We ran HSE06 hybrid DFT on neutral Hᵢ in BaUSi₂O₈ (#63) (24-atom cell) (remark: doubtful: differences from other cells or methods may come from unequal k-meshes, smearings or other settings) and found that its largest spin moment on one atom is 0.664 μB.
When the (110) surface of CoPtNi2Al2 (P4mm) (8.0 Å film) is calculated with r2SCAN meta-GGA (remark: doubtful), the surface energy is 1.81 J/m².
We ran TM on CoN (F-43m) and found that its volume is 9.4 Å³ per atom.
When Mn_Cu in L12 AuCu₃ (1 in 24) is calculated with DFT (PBEsol), the substitution energy is 0.40 eV.
We ran WC on O_N in HfZrN (#156) (1 in 9) and found that its density of states within about 0.4 eV of the Fermi level is 0.732 states/eV per atom.
We ran r²SCAN+rVV10 on the FePt₂Au(112̄0) surface (#166) (4.1 Å film) and found that its computed band gap is 0.00 eV.
When the (10-10) surface of Y3NiCu2Al3 (P-62m) (18.0 Å film) is calculated with DFT-LDA, the density of states within about 0.2 eV of the Fermi level is 0.838 states/eV per atom.
We ran r²SCAN+SOC on RbKNaSb (#164) (remark: doubtful: it includes the strain energy of another functional's geometry) and found that its energy of formation is -0.57 eV per atom.
When Ni substituting for Fe in Ta4FeP (P4/mcc) (1 in 4) is calculated with vdW-DF-cx (remark: doubtful: it includes the strain energy of another functional's geometry), the substitution energy is -0.33 eV.
We ran MACE-MPA-0 (machine-learned potential) on MgPdGa (#107) and found that its shear modulus (Hill average) is 27.17 GPa, its Young's modulus (Hill average) is 72.72 GPa, its elastic constant C11 is 93.56 GPa, its elastic constant C12 is 79.54 GPa, its elastic constant C13 is 64.02 GPa and its elastic constant C33 is 81.86 GPa.
When a (010) slab of WPt₃Ni (about 14 Å thick (on the ordered crystal's own axes), with Au for the outermost Pt) is calculated with r2SCAN meta-GGA, the density of states within about 0.2 eV of the Fermi level is 0.781 states/eV per atom.
When Mg₈In (#139) is calculated with r2SCAN meta-GGA, the density of states within about 0.4 eV of the Fermi level is 0.371 states/eV per atom.